## GaN (gallium(III) nitride), vacancy-F pair (v_Ga–F_i), charge -1, spin 1/2, about C1 symmetry, nucleus: Ga with 4 N at 1.91 to 1.96 Å, 1.91 Å from the atom with the most spin
r²SCAN on HSE06 geometries results
remark: the isotropic part lacks core polarization; in a test radical the isotropic part was over 25% off the all-electron value
isotropic ⁶⁹Ga hyperfine coupling a: -101 MHz
axial ⁶⁹Ga hyperfine coupling b (A∥ = a + 2b): 1.12 MHz